{"compound": "Mo3Cu2Al3", "space_group": "P3m1, #156", "method": "DFT-PBEsol", "resistivity at 300 K [μΩ cm]": 83.6}
{"compound": "Y2SiSe", "space_group": "P4/mmm, #123", "method": "DFT-PBEsol", "resistivity at 300 K [μΩ cm]": 18.0}
{"compound": "BaMg2Sb2", "space_group": "I4/mmm, #139", "method": "PET-OMAD-S (machine-learned potential)", "remark": "without LO-TO splitting", "highest zone-center phonon [cm-1]": 263}
{"compound": "V2Co3Ni", "space_group": "Cmmm", "system": "at 2.5 GPa", "method": "DFT-r2SCAN", "longest distance from Ni to its first shell of neighbours [Å]": 2.474, "change in volume [%]": -0.952}
{"compound": "Al5P3AsSb", "space_group": "R3m, #160", "method": "MACE-MPA-0 (machine-learned potential)", "formation energy [eV/atom]": -0.46}
{"compound": "Sr2TiO3F2", "space_group": "P4/nmm, #129", "method": "DFT-PBEsol", "volume [Å³/atom]": 13.8}
{"compound": "1T-TiS2", "space_group": "P-3m1", "system": "+2% uniaxial strain along [11-20]", "method": "HSE06+D3(BJ)", "computed band gap [eV]": 0.37, "experimental value": "unstrained TiS2 (CdI2 type, P-3m1): band gap 0.3 eV (single crystal)"}
{"compound": "Zr3In3Al2", "space_group": "P-62m, #189", "method": "optB88-vdW", "remark": "doubtful: it includes the strain energy of another functional's geometry", "formation energy [eV/atom]": -0.30}